formula	space group	system	theory	remark	result	experiment
GeSi3	P-4m2, no. 115	Sn replacing Si (site 3 of 4), 1 out of 24	HSE06	-	calculated maximum gap around the Fermi energy 1.034 eV; calculated E_LUMO − E_HOMO 1.034 eV	-
zinc-blende BN	-	Cl replacing N, 1 out of 16	GFN1-xTB (tight binding)	-	calculated maximum gap around the Fermi energy 5.010 eV; calculated E_LUMO − E_HOMO 0.000 eV	undoped BN (cubic, F-43m): band gap 6.4 eV
SO3	P21/c	Te substituting for S, 1 in 8	r2SCAN+D3(BJ)	-	calculated maximum gap around the Fermi energy 3.429 eV; calculated E_LUMO − E_HOMO 3.429 eV	-
PtS	P42/m, no. 84	Ag replacing Pt (site 2 of 3), 1 out of 16	HSE06	-	calculated maximum gap around the Fermi energy 0.650 eV; calculated E_LUMO − E_HOMO 0.000 eV	undoped PtS (P42/mmc): optical gap 0.8 eV (300 K, direct)
Al6PAs3Sb2	P3m1, no. 156	-	AM05	-	calculated maximum gap around the Fermi energy 0.445 eV; calculated E_LUMO − E_HOMO 0.445 eV	-
Ag3RbSe2	C2/m, no. 12	neutral Se self-interstitial, simulation box of 36 atoms	M06-SX	-	calculated maximum gap around the Fermi energy 1.392 eV; calculated E_LUMO − E_HOMO 1.392 eV	-
Cd2SSe	P-1, no. 2	P replacing S (site 1 of 2), 1 out of 9	HSE06	-	calculated maximum gap around the Fermi energy 0.815 eV; calculated E_LUMO − E_HOMO 0.000 eV	-
BaGe2P2	P42mc	Ca substituting for Ba (14-fold site), 1 in 8	HSEsol	-	calculated maximum gap around the Fermi energy 1.073 eV; calculated E_LUMO − E_HOMO 1.073 eV	-
W8SiSe15	P3m1, no. 156	-	HSE06	-	calculated maximum gap around the Fermi energy 0.563 eV; calculated E_LUMO − E_HOMO 0.563 eV	-
Sr4FeSbO8	Cmmm	N substituting for O (next to 1 Fe), 1 in 16	PBEsol	not the ground state; doubtful	calculated maximum gap around the Fermi energy 0.363 eV	-
CdK4Br6	R-3c, no. 167	neutral K self-interstitial, simulation box of 44 atoms	r2SCAN+D3(BJ)-ATM	-	calculated maximum gap around the Fermi energy 3.074 eV; calculated E_LUMO − E_HOMO 0.501 eV	-
CdLiBO3	P-6, no. 174	neutral vacant Cd site, simulation box of 36 atoms	HISS	doubtful: a hybrid seldom loses a moment, so this one has probably kept a false state from its start	calculated maximum gap around the Fermi energy 3.027 eV; calculated E_LUMO − E_HOMO 0.687 eV; M_tot per cell 0.000 μ_B; largest on-site spin moment 0.579 μ_B	-
GaCaLiF6	P312, no. 149	-	HSE06	-	calculated maximum gap around the Fermi energy 9.053 eV; calculated E_LUMO − E_HOMO 9.053 eV	-
KAgZrF6	P312	-	LDA	-	calculated maximum gap around the Fermi energy 3.136 eV; calculated E_LUMO − E_HOMO 3.136 eV	-
SbAsS3	Pnma, no. 62	Bi replacing Sb, 1 out of 8	TASK	doubtful: the cells may differ in a second way, such as a distortion that only some of them made, so their differences needn't come from the stated change	calculated maximum gap around the Fermi energy 1.957 eV; calculated E_LUMO − E_HOMO 1.957 eV	SbAsS3 (amorphous): optical gap 1.87 eV (film, 298 K, indirect allowed Tauc fit, after 532 nm laser illumination, optical transmission)
Cd4Zn2Se5Te	P3m1	P substituting for Se (site 2 of 5), 1 in 15	HSE06	-	calculated maximum gap around the Fermi energy 1.059 eV; calculated E_LUMO − E_HOMO 0.000 eV	-
CdZn2S2Se	P63mc	neutral S vacancy (next to 4 Zn), 48-atom cell	r2SCAN	-	calculated maximum gap around the Fermi energy 1.696 eV; calculated E_LUMO − E_HOMO 1.696 eV	-
cubic ZrBaO3	-	Rh replacing Zr, 1 out of 7	B1WC	-	calculated maximum gap around the Fermi energy 2.362 eV; calculated E_LUMO − E_HOMO 1.378 eV; M_tot per cell 1 μ_B; largest on-site spin moment 0.678 μ_B	undoped ZrBaO3 (cubic perovskite, Pm-3m): band gap 5.33 eV
AlGa3P2Sb2	Pmm2, no. 25	-	PBEsol	-	calculated maximum gap around the Fermi energy 0.232 eV; calculated E_LUMO − E_HOMO 0.232 eV	-
CdSiP2 chalcopyrite	-	-	HSE12	-	calculated maximum gap around the Fermi energy 2.226 eV; calculated E_LUMO − E_HOMO 2.226 eV	band gap 2.1 eV (single crystal)
InNaK2As2	C2/c, no. 15	P replacing As, 1 out of 8	HSE06	-	calculated maximum gap around the Fermi energy 1.371 eV; calculated E_LUMO − E_HOMO 1.371 eV	-
AgAlO2	Pna21	-	vdW-DF-cx	-	calculated maximum gap around the Fermi energy 0.822 eV; calculated E_LUMO − E_HOMO 0.822 eV	band gap 2.95 eV (orthorhombic β)
MoOBr4	I4	neutral Br vacancy, 30-atom cell	RS-DDH	-	calculated maximum gap around the Fermi energy 0.703 eV; calculated E_LUMO − E_HOMO 0.000 eV; M_tot per cell 1 μ_B; largest on-site spin moment 0.330 μ_B	-
InFeB2O6	R-3	Hg substituting for In, 1 in 7	r2SCAN+rVV10	not the ground state	calculated maximum gap around the Fermi energy 1.345 eV; calculated E_LUMO − E_HOMO 0.000 eV	-